Computed values

[r²SCAN] Bi2TiO5 in Cmc21, no. 36: electron mass (along b) = 0.46 m_e, electron mass (along c) = 0.57 m_e, electron mass (along a) = 0.88 m_e
[r²SCAN+rVV10] RbGeBrF2 in P21/m: electron mass (along a) = 0.37 m_e, electron mass (along b) = 5.8 m_e
[r²SCAN+rVV10] C48H20Cl4 in P-1, no. 2: electron mass (at 12° from [110]) = 9.7 m_e, electron mass (at 26° from the normal to the bc plane) = 12 m_e, electron mass (at 4° from the normal to the ab plane) = 22 m_e
[r²SCAN+rVV10] UOSeBr in R3m, no. 160: electron mass (in the ab plane) = 2.2 m_e
[r²SCAN+rVV10] C9H4S4 in C2/c: electron mass (along b) = 2.4 m_e, electron mass (along c) = 7.0 m_e
[r²SCAN+rVV10] Rb2Y2HfS6 in C2/m, no. 12: electron mass (along b) = 0.40 m_e, electron mass (at 20° from the normal to the bc plane) = 0.85 m_e, electron mass (at 20° from c) = 1.7 m_e
[r²SCAN+rVV10] Cs2Sc2ZrSe6 in C2/m, no. 12: electron mass (along b) = 0.49 m_e, electron mass (at 6° from a) = 0.70 m_e, electron mass (at 6° from the normal to the ab plane) = 1.7 m_e
[r²SCAN+U+rVV10] CsFe2Cl6 in C2: electron mass (along c) = 4.2 m_e
[r²SCAN] SrSO4 in Pnma: electron mass (along a) = 0.48 m_e, electron mass (along b) = 0.51 m_e, electron mass (along c) = 0.51 m_e
[r²SCAN] CaTiO3 (calcium titanium trioxide) in Imma, no. 74: electron mass (along a) = 0.51 m_e, electron mass (along c) = 0.66 m_e, electron mass (along b) = 9.1 m_e
[r²SCAN+rVV10] KAs in P212121, no. 19: electron mass (along a) = 0.27 m_e, electron mass (along c) = 0.71 m_e, electron mass (along b) = 1.5 m_e
[r²SCAN+rVV10] KH7C3O3 in C2/m, no. 12: electron mass (along b) = 0.63 m_e, electron mass (along a) = 0.73 m_e, electron mass (normal to the ab plane) = 5.9 m_e